Calculated properties

Task: estimate the HSE06 on r2SCAN geometries result for the I1 stacking fault on (0001) in GaN (space group P63mc) (under 2% tensile biaxial strain in the plane).
Answer: electron potential-energy step across the fault, towards the cation face -0.132 eV

Task: estimate the HSE06-D3(BJ)//r2SCAN+rVV10 with a CCSD(T) cluster correction result for the reaction SiH3* + H* → SiH2* + H2(g) (elimination from an adsorbed fragment; the group's H leaves with the other site's H, and its Si atom bonds to that site) at two neighbouring top atoms (Si-SiH3 and Si-H) on 4H-SiC(0001) passivated with hydrogen except at the sites involved (0.98 nm² cell) (remark: not checked against measurements).
Answer: energy of the separated products relative to the initial state 1.62 eV, reaction energy (to the adsorbed products, before desorption) 1.58 eV and ΔE_des (gaseous product) 0.05 eV